Simulation summary

## rhombohedral Fe3NiSi4 (R3), neutral missing Si atom (v_{Si})
r²SCAN results
energy of a vacancy of the most electronegative element: 1.89 eV
change of the net moment by a vacancy: 4 μB

## orthorhombic Hf3WC4 (Cmmm), neutral missing C atom (v_{C})
r²SCAN results
energy of a vacancy of the most electronegative element: 0.37 eV
change of the net moment by a vacancy: 0.00 μB

## tetragonal Fe2Co (I4/mmm), neutral missing Co atom (v_{Co})
r²SCAN results
energy of a vacancy of the most electronegative element: 2.30 eV
change of the net moment by a vacancy: -1.59 μB

## monoclinic Zr4WC5 (C2/m), neutral missing C atom (v_{C})
r²SCAN results
energy of a vacancy of the most electronegative element: 0.35 eV
change of the net moment by a vacancy: 0.00 μB

## θ-tantalum nitride, neutral missing N atom (v_{N})
r²SCAN results
energy of a vacancy of the most electronegative element: 5.26 eV
change of the net moment by a vacancy: 0.00 μB

## tetragonal NaSr2Mg2O2F5 (I4/mmm), neutral missing F atom (v_{F})
r2SCAN+rVV10 results
energy of a vacancy of the most electronegative element: 6.97 eV
change of the net moment by a vacancy: 1 μB

## fluorite-type CuAl2 (Fm-3m), neutral Cu vacancy
r²SCAN results
energy of a vacancy of the most electronegative element: 1.70 eV
change of the net moment by a vacancy: 0.00 μB